Simulation summary

Compound	System	Functional	Remark	Molecular ΔE_ads (negative for binding) [eV]
bare cobalt(0001)	tricarbonyl(trimethylenemethane)ruthenium adsorbed on a full inhibitor layer of bis(dimethylamino)dimethylsilane (bound by SiMe2(NMe2)2 → SiC6H17N2* + ½ H2; 0.7 per nm²), 1.47 nm² periodic slab model	r2SCAN+rVV10	not checked against measurements	-2.12